Computed values

We ran DFT-r2SCAN on the Pt_Ge defect in A15 Cr₃Ge (1 in 8) and found that its energy of substitution is 0.5 eV.

When Al substituting for In in In2SbBi [P-4m2] (1 in 16) is calculated with DFT-PBEsol, the energy of substitution is 0.0 eV.

When the Te_Se defect (next to 2 Ba, 1 Ca and 3 Sr) in monoclinic BaSr₂CaSe₄ [No. 10] (1 in 16) is calculated with DFT (LDA) (remark: doubtful: it includes the strain energy of another functional's geometry), the energy of substitution is 0.9 eV.

When Cd substituting for Nb in NbPt2 [Immm] (1 in 9) is calculated with DFT-r2SCAN, the energy of substitution is 2.3 eV.

When Ag substituting for Pt (10-fold site) in YScPt2 [P21/m] (1 in 16) is calculated with DFT-HSE06, the energy of substitution is 2.1 eV.

We ran PET-OMAD-S (machine-learned potential) on Mg substituting for Na in NaGaO2 [I-42d] (1 in 8) and found that its energy of substitution is -0.3 eV.

We ran DFT-HSE06 on the Mo_W defect in cubic tungsten dinitride [No. 227] (1 in 8) and found that its energy of substitution is 0.6 eV.

We ran DFT-HSE06 on the Pb_Cu defect in stannite Cu₂HgGeS₄ (1 in 8) (remark: doubtful: it includes the strain energy of another functional's geometry) and found that its energy of substitution is 2.2 eV.

We ran vdW-DF2 on the S_Te defect in monoclinic VPt₂Se₄Te₂ [No. 12] (1 in 6) (remark: doubtful: it includes the strain energy of another functional's geometry) and found that its energy of substitution is -0.7 eV.

We ran r2SCAN+rVV10 on the Ni_Pd defect (5-fold site) in rhombohedral MgPd₄Sn₂ [No. 166] (1 in 16) and found that its energy of substitution is 1.0 eV.

When the Pb_Ag defect (next to 3 Te) in hexagonal Rb₂Ag₂SeTe [No. 187] (1 in 8) is calculated with SevenNet-l3i5 (machine-learned potential), the energy of substitution is 0.3 eV.

We ran optPBE-vdW on Cd substituting for Al in TaCu2Al [P4mm] (1 in 8) and found that its energy of substitution is 1.4 eV.

When Re substituting for Ti in tetragonal SrTiO3 [I4/mcm] (1 in 8) is calculated with DFT-PBEsol, the energy of substitution is 5.4 eV.

When Cd substituting for Ag (4-fold site) in Ag6GeSO8 [I41/amd] (1 in 12) is calculated with mBEEF (remark: doubtful: it includes the strain energy of another functional's geometry), the energy of substitution is -1.0 eV.

When the S_Br defect (site 1 of 3) in orthorhombic Rb₂CuBr₃ [No. 62] (1 in 24) is calculated with DFT-PBEsol, the energy of substitution is 2.0 eV.

When the Zn_Al defect (next to 8 Ni) in orthorhombic Ni₃CuAl₄ [No. 47] (1 in 16) is calculated with DFT-r2SCAN, the energy of substitution is 0.8 eV.

We ran r2SCAN-L on Si substituting for Al (site 1 of 2) in YNi2Al3 [P6/mmm] (1 in 18) (remark: doubtful: it includes the strain energy of another functional's geometry) and found that its energy of substitution is 0.2 eV.

When the I_Se defect in rock-salt tin(II) selenide (1 in 16) is calculated with DFT (LDA) (remark: doubtful: it includes the strain energy of another functional's geometry), the energy of substitution is 0.6 eV.

We ran DFT-HSE06 on the Zn_Ag defect in monoclinic Au₆AgSn₅ [No. 6] (1 in 4) and found that its energy of substitution is -0.5 eV.

We ran DFT-PBEsol on the Al_Ge defect (next to 2 Ge, 4 Mo and 5 Ti) in monoclinic Ti₄Mo₂Ge₅ [No. 15] (1 in 20) and found that its energy of substitution is 0.4 eV.

When Ba substituting for Rb in CsRbAuP [P21/m] (1 in 8) is calculated with rMS-RPBEl (remark: doubtful: it includes the strain energy of another functional's geometry), the energy of substitution is 0.1 eV.

We ran DFT-r2SCAN on the Ga_Pb defect in rhombohedral Sr₄HgPb₂ [No. 166] (1 in 8) and found that its energy of substitution is 1.4 eV.

We ran PBEsol+D3(BJ) on the Au_Ag defect in tetragonal AgHg₂BSe₄ [No. 82] (1 in 4) (remark: doubtful: it includes the strain energy of another functional's geometry) and found that its energy of substitution is 0.7 eV.

When Zn substituting for Al (4-fold site) in Sr2Pt4CuAl3 [P-4m2] (1 in 12) is calculated with DFT-r2SCAN, the energy of substitution is 0.6 eV.

When the Bi_Nb defect (site 2 of 2) in monoclinic Nb₆C₅ [No. 12] (1 in 18) is calculated with r2SCAN+SOC (remark: doubtful: it includes the strain energy of another functional's geometry), the energy of substitution is 7.3 eV.

When the W_Sn defect in fluorite-type PtSn₂ [No. 225] (1 in 16) is calculated with DFT-r2SCAN (remark: doubtful), the energy of substitution is 2.3 eV.

We ran BEEF-vdW on the As_Sb defect in permingeatite (Cu₃SbSe₄) (1 in 4) and found that its energy of substitution is 0.3 eV.

When the Cu_Co defect in orthorhombic CoNiSi₄ [No. 59] (1 in 4) is calculated with WC (remark: doubtful: it includes the strain energy of another functional's geometry), the energy of substitution is 2.3 eV.

When Si substituting for C (next to 3 Ta and 3 Ti) in Ti2TaAlC2 [P-3m1] (1 in 16) is calculated with SOGGA11, the energy of substitution is 4.1 eV.

We ran DFT-HSE06 on the O_F defect (site 1 of 3) in triclinic Cs₃YF₆ [No. 2] (1 in 18) and found that its energy of substitution is 4.1 eV.

When the Sc_Zr defect in trigonal Ba₃Zr₂PbO₉ [No. 164] (1 in 6) is calculated with DFT-HSE06 (remark: doubtful: it includes the strain energy of another functional's geometry), the energy of substitution is 3.5 eV.

When W substituting for Ti in ZrTiSe4 [P2/m] (1 in 4) is calculated with DFT-r2SCAN (remark: doubtful: it includes the strain energy of another functional's geometry), the energy of substitution is 3.5 eV.